DFT results

According to SCAN, MnSi [F-43m, #216] has a density of states within about 0.2 eV of the Fermi level of 0.301 states/eV per atom, a mean Fermi velocity of 7.512 10⁵ m/s, a spin polarisation near the Fermi level of 47.09 % and a largest spin moment on one atom of 3.414 μB. Measurements on MnSi (B20, P213) find an ordered moment of 0.4 μB (for Mn, approximate, low-temperature helical phase). At the PBE+D3(BJ) level, HfSeTe [P2/m, #10] (+1.2% [100] uniaxial strain) shows a lattice constant a of 6.513 Å, a lattice constant b of 3.786 Å, a lattice constant c of 6.546 Å, a density of 7.928 g/cm³, a mean distance to the nearest neighbour of 2.736 Å and a shortest distance from Te to its first shell of neighbours of 2.867 Å. At the DFT (LDA) level, LiAg2 [P2/m, #10] (+1.5% [010] uniaxial strain) shows a volume of 15.0 Å³ per atom. At the PBE+rVV10L level, SnPtS4 [P3m1] shows a volume of 21.7 Å³ per atom.